Calculated properties

Crystal  Symmetry  Case  Functional  Remark  Direction-averaged residual resistivity per atomic percent in the dilute limit [μΩ cm per at.%]
TiSi  Pnma, orthorhombic  C<sub>i</sub>–V<sub>Ti</sub> pair  RPBE + defect scattering theory  not checked against measurements; only the initial slope, as a whole at.% may add far less; only metastable, as the same atoms are lower as a pair  86.1